Calculated properties

When W_i in cristobalite-like germanium diselenide (I-42d) is calculated with DFT-HSE06 (remark: a lower state may be missing; spin-orbit coupling matters here, and is left out; less sure for a partly filled d or f shell; a charge may not be stable; the host's gap may be too narrow; this method missed its lab check), the transition level (-3/-4) above Ev is 2.23 eV and the transition level (-3/-4) below Ec is 0.21 eV.